{"formula": "Hf5NbIn2", "sg": "No. 139", "xc": "PET-OMAD-S (machine-learned potential)", "elastic stiffness coefficient c44 [GPa]": 62.49, "Poisson's ratio (Voigt–Reuss–Hill average)": 0.336}
{"formula": "Sn3Sb2Se6", "sg": "P-31m", "xc": "PET-MAD-S 1.6 (machine-learned potential)", "elastic stiffness coefficient c44 [GPa]": 24.82, "Poisson's ratio (Voigt–Reuss–Hill average)": 0.287, "longitudinal sound velocity v_l (polycrystalline) [km s⁻¹]": 3.466, "transverse elastic wave velocity in the polycrystal [km s⁻¹]": 1.893, "θ_D from the mean sound velocity [K]": 205.0}
{"formula": "CdHgGeSiP4", "sg": "I-4", "xc": "MACE-MPA-0+D3(BJ) (machine-learned potential)", "elastic stiffness coefficient c44 [GPa]": 34.34, "highest Γ-point phonon frequency of the simulation cell [cm^-1]": 426.9, "mixing energy relative to Cd2GeSiP4 and Hg2GeSiP4 in the I-4 structure [meV per atom]": 5.496, "Poisson's ratio (Voigt–Reuss–Hill average)": 0.357, "longitudinal sound velocity v_l (polycrystalline) [km s⁻¹]": 4.793, "transverse elastic wave velocity in the polycrystal [km s⁻¹]": 2.261}
{"formula": "Sb2Si3S9", "sg": "No. 176", "xc": "PET-MAD-S 1.6 (machine-learned potential)", "elastic stiffness coefficient c44 [GPa]": 10.46, "highest Γ-point phonon frequency of the simulation cell [cm^-1]": 561.5, "Poisson's ratio (Voigt–Reuss–Hill average)": 0.212, "longitudinal sound velocity v_l (polycrystalline) [km s⁻¹]": 3.604, "transverse elastic wave velocity in the polycrystal [km s⁻¹]": 2.179, "θ_D from the mean sound velocity [K]": 239.2}
{"formula": "Mg4NbRh5", "sg": "No. 123", "xc": "PET-OMAD-S (machine-learned potential)", "elastic stiffness coefficient c44 [GPa]": 74.95, "Poisson's ratio (Voigt–Reuss–Hill average)": 0.334, "longitudinal sound velocity v_l (polycrystalline) [km s⁻¹]": 4.910, "transverse elastic wave velocity in the polycrystal [km s⁻¹]": 2.454, "θ_D from the mean sound velocity [K]": 332.8}
{"formula": "AgGa2AsSe2", "sg": "No. 119", "xc": "MACE-MPA-0 (machine-learned potential)", "elastic stiffness coefficient c44 [GPa]": 21.22, "Poisson's ratio (Voigt–Reuss–Hill average)": 0.346, "longitudinal sound velocity v_l (polycrystalline) [km s⁻¹]": 3.773, "transverse elastic wave velocity in the polycrystal [km s⁻¹]": 1.832, "θ_D from the mean sound velocity [K]": 208.9}
{"formula": "Cr2MoAu12", "sg": "No. 87", "xc": "PET-OMat-S (machine-learned potential)", "elastic stiffness coefficient c44 [GPa]": 51.88, "highest Γ-point phonon frequency of the simulation cell [cm^-1]": 180.0, "mixing energy relative to CrAu4 and MoAu4 in the I4/m structure [meV per atom]": -7.234, "Poisson's ratio (Voigt–Reuss–Hill average)": 0.344, "longitudinal sound velocity v_l (polycrystalline) [km s⁻¹]": 2.995, "transverse elastic wave velocity in the polycrystal [km s⁻¹]": 1.459}
{"formula": "Zr3Ti4N7", "sg": "No. 166", "xc": "MACE-MPA-0 (machine-learned potential)", "elastic stiffness coefficient c44 [GPa]": 156.4, "Poisson's ratio (Voigt–Reuss–Hill average)": 0.274}